At the WC level, Sr5Ca3N4Se (space group #8) (remark: doubtful: it includes the strain energy of another functional's geometry) shows an alloy formation enthalpy from the F-43m parent compounds Ca8N4Se and Sr8N4Se of -21.18 meV per atom.
At the OFR2 level, Sr6Ca2N4Se (space group #160) (remark: doubtful: it includes the strain energy of another functional's geometry) shows an alloy formation enthalpy from the F-43m parent compounds Ca8N4Se and Sr8N4Se of -1.074 meV per atom.